Simulation summary

Calculations on RbMnBr3 (space group P63cm) with r2SCAN+U+rVV10 yield a r²SCAN+U fraction of the positive part of CTE(300 K) compensated by modes with γi < 0 of 0.00 % and an α²E, the squared average linear expansion coefficient (r2SCAN+U with dispersion correction, 300 K) times the Young modulus of 21.5 J/(m³ K²).

With r2SCAN+U, we obtain for CrGeO₄ (space group I4₁md, No. 109) a r²SCAN+U fraction of the positive part of CTE(300 K) compensated by modes with γi < 0 of 0.00 % and a fully quasiharmonic direction-averaged coefficient of linear thermal expansion at 300 K (r²SCAN+U) of 5.9 ppm/°C.

With r2SCAN+U, we obtain for double perovskite La₂NiTiO₆ a r²SCAN+U fraction of the positive part of CTE(300 K) compensated by modes with γi < 0 of 0.00 % and a fully quasiharmonic direction-averaged coefficient of linear thermal expansion at 300 K (r²SCAN+U) of 8.0 ppm/°C.

Calculations on BaNd2NiO5 (space group Immm) with r2SCAN+U yield a r²SCAN+U fraction of the positive part of CTE(300 K) compensated by modes with γi < 0 of 0.00 % and a fully quasiharmonic direction-averaged coefficient of linear thermal expansion at 300 K (r²SCAN+U) of 14.1 ppm/°C.